Computed values

Q: What does PBEsol give for a TiTaSi₄(100) slab (C2/m) (6.8 Å slab)?
A: The work function is 4.42 eV.

Q: What does LDA give for a CsCl-type IrAl(110) slab (6.3 Å slab)?
A: The work function is 5.25 eV.

Task: estimate the RPBE+D3 result for a (101)-oriented film of CuO (slab thickness of about 10 Å).
Answer: work function 5.25 eV

Task: estimate the PBEsol result for a TiSi(010) slab (Cmmm) (10.3 Å slab).
Answer: work function 3.73 eV

Q: What does LDA give for a 1T-PdTe₂(101̄0) slab (14.2 Å slab)?
A: The work function is 4.99 eV.

Q: What does PBEsol+SOC give for a rock-salt HfN(001) slab (Fm3̄m) (13.5 Å slab) (remark: doubtful)?
A: The work function is 2.36 eV.
In the lab, HfN (Fm-3m) shows a work function of 3.7 eV.

Task: estimate the PBEsol result for a ZrGa2-type TiAl₂(010) slab (12.1 Å slab).
Answer: work function 4.33 eV

Task: estimate the HSE06 result for a (001)-oriented film of SrSi₂ (~8 Å thick, outermost Si replaced by Ge) (remark: doubtful: this k-mesh is coarse for a metal).
Answer: work function 3.69 eV

Q: What does RPBE give for an ordered NiSi₀.₅Ge₀.₅(010) slab (Pmc2₁) (11.5 Å slab)?
A: The work function is 4.18 eV.

Task: estimate the RPBE result for an ordered W₀.₅Mo₀.₅(010) slab (Cmmm) (4.4 Å slab).
Answer: work function 4.34 eV

Q: What does vdW-DF-cx give for the (001) surface of Ni3Al4 (C2/m) (9.1 Å film)?
A: The work function is 4.27 eV.

Task: estimate the PBE result for the (001) surface of PdNiSi2 (P21) (9.3 Å film).
Answer: work function 4.67 eV